{"compound": "In1 Pt3", "space_group": "Pm-3m", "system": "with the lattice vectors of Ag3In", "method": "PET-OMAD-S (machine-learned potential)", "longitudinal sound speed in the polycrystalline material [km/s]": 3.081, "transverse sound velocity vt of the polycrystalline aggregate [km/s]": 1.359, "Debye temperature (elastic) [K]": 175.1, "experiment": "unstrained In1 Pt3 (Cu3Au type, Pm-3m): Debye temperature = 272 K (calorimetric, extrapolated to 0 K)"}
{"compound": "carborundum (SiC)", "space_group": "P3m1", "system": "[1-100] axis strained uniaxially by +2%", "method": "DFT (LDA)", "computed energy gap [eV]": 0.49, "experiment": "unstrained SiC (phase not stated): band gap = 3.25 eV"}
{"compound": "CsCl-type MgPd", "space_group": "Pm-3m", "method": "PET-OMat-S (machine-learned potential)", "elastic tensor component C11 [GPa]": 86.28, "elastic tensor component C12 [GPa]": 98.33, "elastic tensor component C44 [GPa]": 57.65}
{"compound": "B1 Ga1 P2", "space_group": "R3m", "method": "DFT-PBEsol", "unit-cell edge length a [Å]": 3.508, "c-axis length [Å]": 17.58, "ρ [g/cm3]": 3.788, "mean nearest-neighbour distance [Å]": 2.067, "shortest bond length from B to its first coordination sphere [Å]": 1.955, "longest B bond length in the first coordination shell [Å]": 2.112}